At the r2SCAN ΔSCF on r2SCAN+rVV10 geometries level, a surface Ga atom (bonded to 3 O, and to C of the adsorbate; 1.9 Å below the adsorbate-free surface's top heavy atom) beside reacted AlMe3 (split into C2H6Al (on O) and CH3 (on Ga)) on InGaZnO4 (amorphous, 6.9 surface OH per nm²) (0.86 nm⁻² coverage) (remark: its lab check passed, but had no case like this; one small patch, and a learned potential made the glass; the surface is metastable, as it has a lower form; its calibration, in a metal, may not carry over; other products may be lower) shows a Ga 2p3/2 BE (vs. E_vac of the adsorbate-free surface, one-point calibration to experiment) of 1121.61 eV.